| Compound | System | Theory | Remark | Initial-state ΔBE(O 1s) vs. the O mean in the defect-free film [eV] | Initial-state chemical shift of the O 1s XPS binding energy from the same atom's defect-free value [eV] |
|---|---|---|---|---|---|
| low-density a-InGaZnO4 model with ρ = 5.24 g·cm⁻³ | O atom (bonded to 1 In, 1 Ga and 1 Zn; 2.40 Å from the defect) at an O vacancy (charge 0; the missing O was bonded to 1 In, 1 Ga and 1 Zn; nearest metals Zn at 1.7 Å, In at 1.7 Å, Ga at 2.8 Å, In at 3.1 Å and Ga at 3.3 Å) | r²SCAN | not checked against measurements; a learned potential made the glass; with the core hole its sign may differ | 0.24 | 0.55 |